Computed values

| formula | symmetry | case | theory | remark | result |
|---|---|---|---|---|---|
| Al5GaN5As | P1 | +1.2% biaxial strain in the (001) plane | HSE06 | - | average electron effective mass 0.26 m₀ |
| Ga₅Al₃P₈ | Amm2, orthorhombic | [001] axis strained uniaxially by -3% | HSE06 | - | calculated direct gap E_g,dir 1.983 eV; strain energy per atom 5.698 meV/atom; applied uniaxial stress (σ > 0 for tension) -2.877 GPa |
| Sn3Ge5 | P-43m | - | PBEsol | - | lowest zone-centre optic mode frequency (negative when imaginary) 50.26 cm^-1 |
| Tl₂TaSBr₅ | I4mm, tetragonal | - | PET-OMAD-S (machine-learned potential) | - | average volume per atom 29.2 Å3/atom |
| GaAlNSb | Cm | Cm order with 50% unlike pairs | HSE06 | doubtful: it includes the strain energy of another functional's geometry | relative energy vs. Pmc21 ordering 21.15 meV/atom |
| Cr6AlSi | P4/mmm | - | LAK | doubtful | N(E) within ~0.2 eV of E_F 0.510 states/eV per atom; spin polarization near the Fermi level -95.14 %; largest local magnetic moment (spin contribution) 2.781 Bohr magnetons |
| VPt₃Zn₂ | P4/mmm, tetragonal | (001) plane strained biaxially by +0.8% | r2SCAN | - | N(E) within ~0.2 eV of E_F 0.517 states/eV per atom; strain energy per atom 1.724 meV/atom; ⟨σ_∥⟩ (tension positive) 2.132 GPa |
| Ta₄V₆PbSi | P3̄m1, trigonal | - | MS2 | - | N(E) within ~0.4 eV of E_F 1.053 states/eV per atom |